Simulation summary

Q: What does r2SCAN give for NiSiTa4 (space group I422, #97)?
A: The shear modulus is 133 GPa, the Young modulus is 335 GPa, the Poisson's ratio ν is 0.26, the ρ is 14.2 g/cm3, the K is 232 GPa and the elastic anisotropy index Aᵁ is 0.05.

Task: estimate the r2SCAN result for Fe2RhSi (space group F-43m).
Answer: shear modulus 77.2 GPa, Young modulus 208 GPa, Poisson's ratio ν 0.35, ρ 8.39 g/cm3, K 224 GPa and elastic anisotropy index Aᵁ 1.6